DFT results

Task: estimate the r²SCAN+rVV10 result for C8H7CoN3O2S2 (P-1).
Answer: 3d orbital population per Co atom (occupied states) 7.3, barycentre of the filled part of the Co 3d band referenced to the valence band edge E_v -2.21 eV, 2p orbital population per C atom (occupied states) 2.5, barycentre of the filled part of the C 2p band referenced to the valence band edge E_v -6.00 eV, 2p orbital population per O atom (occupied states) 4.3 and barycentre of the filled part of the O 2p band referenced to the valence band edge E_v -5.19 eV

Q: What does r2SCAN give for hexagonal F6 In2 Si1 (P63mc)?
A: The 5s orbital population per In atom (occupied states) is 1.9, the barycentre of the filled part of the In 5s band referenced to the valence band edge E_v is -1.02 eV, the 5p orbital population per In atom (occupied states) is 0.4, the barycentre of the filled part of the In 5p band referenced to the valence band edge E_v is -4.18 eV, the 3p orbital population per Si atom (occupied states) is 0.7 and the barycentre of the filled part of the Si 3p band referenced to the valence band edge E_v is -6.46 eV.

Task: estimate the r2SCAN result for hexagonal Ag1 S2 V1 (P63/mmc).
Answer: 4d orbital population per Ag atom (occupied states) 9.8, E_F-referenced center of mass of the occupied Ag 4d partial DOS -4.77 eV, 3d orbital population per V atom (occupied states) 3.9, E_F-referenced center of mass of the occupied V 3d partial DOS -2.40 eV, 3p orbital population per S atom (occupied states) 4.6 and E_F-referenced center of mass of the occupied S 3p partial DOS -4.19 eV

Q: What does r²SCAN+rVV10 give for orthorhombic Mg1 Pb2 S5 Sn1 (Cmc21)?
A: The 6s orbital population per Pb atom (occupied states) is 1.9, the barycentre of the filled part of the Pb 6s band referenced to the valence band edge E_v is -6.96 eV, the 6p orbital population per Pb atom (occupied states) is 1.5, the 5s orbital population per Sn atom (occupied states) is 1.2, the barycentre of the filled part of the Sn 5s band referenced to the valence band edge E_v is -9.01 eV and the 5p orbital population per Sn atom (occupied states) is 2.0.

Q: What does r2SCAN give for tetragonal As1 K1 Li2 O4 (I-42m)?
A: The 3p orbital population per K atom (occupied states) is 5.9, the barycentre of the filled part of the K 3p band referenced to the valence band edge E_v is -10.44 eV, the 4s orbital population per As atom (occupied states) is 0.5, the barycentre of the filled part of the As 4s band referenced to the valence band edge E_v is -7.27 eV, the 4p orbital population per As atom (occupied states) is 1.2 and the barycentre of the filled part of the As 4p band referenced to the valence band edge E_v is -3.82 eV.

Q: What does r²SCAN+rVV10 give for triclinic C14H14O2S2 (P-1)?
A: The 2p orbital population per C atom (occupied states) is 2.8, the barycentre of the filled part of the C 2p band referenced to the valence band edge E_v is -5.46 eV, the 1s orbital population per H atom (occupied states) is 0.6, the barycentre of the filled part of the H 1s band referenced to the valence band edge E_v is -5.82 eV, the 2p orbital population per O atom (occupied states) is 4.2 and the barycentre of the filled part of the O 2p band referenced to the valence band edge E_v is -6.06 eV.

Q: What does r²SCAN+rVV10 give for mackinawite (FeS) (P4/nmm)?
A: The 3d orbital population per Fe atom (occupied states) is 6.5, the barycentre of the filled part of the Fe 3d band referenced to the valence band edge E_v is -3.08 eV, the 3p orbital population per S atom (occupied states) is 4.7 and the barycentre of the filled part of the S 3p band referenced to the valence band edge E_v is -4.30 eV.

Q: What does r²SCAN+rVV10 give for C18H32Cl2N12O4Zn (P-1)?
A: The 3d orbital population per Zn atom (occupied states) is 10, the barycentre of the filled part of the Zn 3d band referenced to the valence band edge E_v is -3.90 eV, the 2p orbital population per C atom (occupied states) is 2.7, the barycentre of the filled part of the C 2p band referenced to the valence band edge E_v is -4.73 eV, the 2p orbital population per O atom (occupied states) is 5.0 and the barycentre of the filled part of the O 2p band referenced to the valence band edge E_v is -3.79 eV.

Task: estimate the r²SCAN+rVV10 result for Cs2Cu2Sb2Se5 (P-1).
Answer: 5p orbital population per Sb atom (occupied states) 2.7, 4p orbital population per Se atom (occupied states) 4.8 and barycentre of the filled part of the Se 4p band referenced to the valence band edge E_v -3.04 eV

Task: estimate the r²SCAN+rVV10 result for monoclinic La6 Sb1 Si2 Te3 (C2/m).
Answer: 5d orbital population per La atom (occupied states) 2.0, E_F-referenced center of mass of the occupied La 5d partial DOS -2.44 eV, 4f orbital population per La atom (occupied states) 0.1, E_F-referenced center of mass of the occupied La 4f partial DOS -1.78 eV, 3p orbital population per Si atom (occupied states) 3.1 and E_F-referenced center of mass of the occupied Si 3p partial DOS -1.20 eV

Task: estimate the r2SCAN result for tetragonal Au6 In1 Sb1 (P4/mmm).
Answer: 5s orbital population per Sb atom (occupied states) 1.9, E_F-referenced center of mass of the occupied Sb 5s partial DOS -9.19 eV, 5p orbital population per Sb atom (occupied states) 3.5 and E_F-referenced center of mass of the occupied Sb 5p partial DOS -3.89 eV

Q: What does r²SCAN+rVV10 give for monoclinic Np1 S4 Tl4 (C2/m)?
A: The 6s orbital population per Tl atom (occupied states) is 1.8, the barycentre of the filled part of the Tl 6s band referenced to the valence band edge E_v is -4.54 eV, the 6p orbital population per Tl atom (occupied states) is 1.0, the 6d orbital population per Np atom (occupied states) is 2.3, the 5f orbital population per Np atom (occupied states) is 3.9 and the barycentre of the filled part of the Np 5f band referenced to the valence band edge E_v is -1.03 eV.

Task: estimate the r²SCAN+rVV10 result for triclinic C16H12N8S2 (P-1).
Answer: 2p orbital population per C atom (occupied states) 2.6, barycentre of the filled part of the C 2p band referenced to the valence band edge E_v -5.63 eV, 1s orbital population per H atom (occupied states) 0.7, barycentre of the filled part of the H 1s band referenced to the valence band edge E_v -6.89 eV, 2p orbital population per N atom (occupied states) 3.5 and barycentre of the filled part of the N 2p band referenced to the valence band edge E_v -4.71 eV

Q: What does r²SCAN+rVV10 give for monoclinic Bi2 Ho1 K3 Se6 (C2/m)?
A: The 3p orbital population per K atom (occupied states) is 6.0, the barycentre of the filled part of the K 3p band referenced to the valence band edge E_v is -13.25 eV, the 5d orbital population per Ho atom (occupied states) is 1.8, the 6s orbital population per Bi atom (occupied states) is 2.0, the barycentre of the filled part of the Bi 6s band referenced to the valence band edge E_v is -9.72 eV and the 6p orbital population per Bi atom (occupied states) is 2.2.

Task: estimate the r2SCAN result for tetragonal In1 Si2 Sr2 (P4/mbm).
Answer: 5s orbital population per In atom (occupied states) 1.3, E_F-referenced center of mass of the occupied In 5s partial DOS -5.29 eV, 5p orbital population per In atom (occupied states) 2.4, E_F-referenced center of mass of the occupied In 5p partial DOS -2.12 eV, 3p orbital population per Si atom (occupied states) 3.4 and E_F-referenced center of mass of the occupied Si 3p partial DOS -2.10 eV

Task: estimate the r2SCAN result for trigonal O1 Zr2 (P-3m1).
Answer: 4d orbital population per Zr atom (occupied states) 2.8, E_F-referenced center of mass of the occupied Zr 4d partial DOS -2.03 eV, 2p orbital population per O atom (occupied states) 4.9 and E_F-referenced center of mass of the occupied O 2p partial DOS -7.06 eV

Task: estimate the r²SCAN+rVV10 result for Tl4Zr6CCl18 (C2/m).
Answer: 6s orbital population per Tl atom (occupied states) 2.0, barycentre of the filled part of the Tl 6s band referenced to the valence band edge E_v -4.44 eV, 6p orbital population per Tl atom (occupied states) 0.7, 4d orbital population per Zr atom (occupied states) 2.8, 2p orbital population per C atom (occupied states) 3.2 and barycentre of the filled part of the C 2p band referenced to the valence band edge E_v -3.17 eV

Q: What does r2SCAN give for tetragonal Au1 F2 (I4/mcm)?
A: The 5d orbital population per Au atom (occupied states) is 9.3, the barycentre of the filled part of the Au 5d band referenced to the valence band edge E_v is -2.29 eV, the 2p orbital population per F atom (occupied states) is 5.6 and the barycentre of the filled part of the F 2p band referenced to the valence band edge E_v is -4.78 eV.

Task: estimate the r2SCAN result for Sc2ZrRu5Si2 (P4/mbm).
Answer: 3p orbital population per Si atom (occupied states) 2.6 and E_F-referenced center of mass of the occupied Si 3p partial DOS -4.20 eV

Q: What does r²SCAN+rVV10 give for SrSb2Te4 (Cmcm)?
A: The 5s orbital population per Sb atom (occupied states) is 1.9, the barycentre of the filled part of the Sb 5s band referenced to the valence band edge E_v is -8.90 eV, the 5p orbital population per Sb atom (occupied states) is 2.7, the 5s orbital population per Te atom (occupied states) is 1.8, the barycentre of the filled part of the Te 5s band referenced to the valence band edge E_v is -10.87 eV and the 5p orbital population per Te atom (occupied states) is 4.6.

Q: What does r2SCAN give for trigonal O6 Sb1 Ta1 Ti1 (P-31c)?
A: The 5p orbital population per Sb atom (occupied states) is 1.2, the barycentre of the filled part of the Sb 5p band referenced to the valence band edge E_v is -6.04 eV, the 2p orbital population per O atom (occupied states) is 4.9 and the barycentre of the filled part of the O 2p band referenced to the valence band edge E_v is -4.52 eV.

Q: What does r2SCAN give for hexagonal H3 Ni1 Rb1 (P63/mmc)?
A: The 4p orbital population per Rb atom (occupied states) is 6.0, the barycentre of the filled part of the Rb 4p band referenced to the valence band edge E_v is -11.80 eV, the 3d orbital population per Ni atom (occupied states) is 8.8, the barycentre of the filled part of the Ni 3d band referenced to the valence band edge E_v is -1.99 eV, the 1s orbital population per H atom (occupied states) is 1.4 and the barycentre of the filled part of the H 1s band referenced to the valence band edge E_v is -4.49 eV.

Task: estimate the r2SCAN result for orthorhombic Cr3 Mo1 V4 (Pmmm).
Answer: 3d orbital population per V atom (occupied states) 3.9, E_F-referenced center of mass of the occupied V 3d partial DOS -1.61 eV, 4d orbital population per Mo atom (occupied states) 5.5, E_F-referenced center of mass of the occupied Mo 4d partial DOS -2.24 eV, 3d orbital population per Cr atom (occupied states) 5.2 and E_F-referenced center of mass of the occupied Cr 3d partial DOS -1.63 eV

Q: What does r²SCAN+U give for double perovskite La2NiIrO6?
A: The 5d orbital population per Ir atom (occupied states) is 6.7, the barycentre of the filled part of the Ir 5d band referenced to the valence band edge E_v is -3.52 eV, the 2p orbital population per O atom (occupied states) is 4.9 and the barycentre of the filled part of the O 2p band referenced to the valence band edge E_v is -3.84 eV.